First-principles data

- B₄P₂AsSb (space group Cm, no. 8), (010) slab, 8.4 Å thick film: optB88-vdW ionization energy 5.44 eV